DFT results

PBEsol gives neutral oxygen at an interstitial site in CoPdAs6 in C2/m, monoclinic (32-atom simulation cell) (remark: doubtful) a N(E) within ~0.4 eV of EF of 0.364 states/eV per atom.
HSEsol gives a neutral vacant palladium site (next to 7 Ag, 1 Mg and 4 Pd) in MgPd6Ag5 in C2/m, monoclinic (36-atom simulation cell) a N(E) within ~0.4 eV of EF of 0.264 states/eV per atom.
N12 gives a 2D sheet of W2ReMoS6Se2 a N(E) within ~0.4 eV of EF of 0.331 states/eV per atom and an enthalpy of mixing from the two-dimensional end members WMoS3Se and WReS3Se of the same structure type of 3.481 meV atom⁻¹.
r2SCAN-L predicts that CuInHfO4 in Pmc21, orthorhombic has a N(E) within ~0.4 eV of EF of 0.214 states/eV per atom.
PBEsol predicts that Rh3Pt in Pm-3m, cubic has a N(E) within ~0.4 eV of EF of 1.478 states/eV per atom.
HSEsol predicts that a neutral nickel antisite on the iridium site in CuNiIrS4 in Imma, orthorhombic (28-atom simulation cell) has a N(E) within ~0.4 eV of EF of 0.248 states/eV per atom.
HSEsol predicts that a neutral palladium antisite on the strontium site in SrPd3P in C2/m, monoclinic (30-atom simulation cell) has a N(E) within ~0.4 eV of EF of 0.368 states/eV per atom.
TM gives MgYPd5P2 in P4/mmm a N(E) within ~0.4 eV of EF of 0.277 states/eV per atom.